Fe$_5$Co$_3$ [Im-3m]
functional: EAM (force field)
atomic volume: 11.5 Å³/atom

GaAlNP [P3m1]
functional: DFT-PBEsol
atomic volume: 15.4 Å³/atom

ordered CdS$_{0.5}$Se$_{0.5}$, free-standing 2D crystal
functional: DFT-PBE
remark: doubtful
IP: 5.08 eV

HfAgGe [P-62m], at 2 GPa
functional: LAK
density of electronic states g(E) within roughly 0.2 eV on either side of the Fermi level: 0.659 states/eV per atom

cristobalite-like GeSe2 [I-42d]
functional: DFT-PBE
theoretical band gap: 1.62 eV
experimental value: GeSe2 (amorphous): optical gap 2.24 eV (298 K, approximate)

B20 nickel monosilicide, -4.5% uniaxial strain along [111], other dimensions held
functional: DFT-PBE
remark: doubtful: the k-mesh, or the interpolation on it, may be too coarse
density of electronic states g(E) within roughly 0.2 eV on either side of the Fermi level: 0.323 states/eV per atom

ordered Al$_{0.5}$Ga$_{0.5}$As [P-4m2], +1.6% biaxial strain in the (001) plane, other dimensions held
functional: DFT-PBE
energy relative to the unstrained structure: 5.337 meV/atom
average in-plane stress (tensile positive): 2.176 GPa

double perovskite caesium silver indium bromide [Fm-3m]
functional: DFT-PBE
atomic volume: 35.2 Å³/atom

HfZr$_2$N$_3$ [P-3m1]
functional: DFT-r2SCAN
E$_f$: -2.00 eV/atom

antiperovskite Sr$_3$SnO [Pm-3m]
functional: MACE-MPA-0 (machine-learned potential)
E$_f$: -1.57 eV/atom

As$_2$CoNiO$_6$ [P4mm]
functional: DFT-PBEsol
theoretical band gap: 0.00 eV

NaTa$_3$O$_8$ [Pmmn], +1.2% uniaxial strain along [010]
functional: DFT-PBEsol
remark: doubtful
reciprocal of the direction-averaged inverse hole effective mass: 2.485 m_e

AuGaS$_3$ [Cc]
functional: HSE06@PBE
theoretical smallest direct gap: 1.180 eV

Zr$_6$NbN$_7$ [R-3m]
functional: DFT-PBE
density of electronic states g(E) within roughly 0.4 eV on either side of the Fermi level: 0.337 states/eV per atom

Hf$_4$Co$_7$Ge$_6$ [Im-3m]
functional: DFT-PBEsol
atomic volume: 13.7 Å³/atom

PdFeCoNi [Pmm2]
functional: DFT-PBEsol
ρ: 9.854 g cm⁻³
mean distance to the closest neighbouring atom: 2.482 Å
lattice parameter a: 2.601 Å
unit cell dimension b: 3.446 Å
unit-cell parameter c: 5.262 Å
average nearest-neighbor distance at the 12-coordinate Pd site: 2.591 Å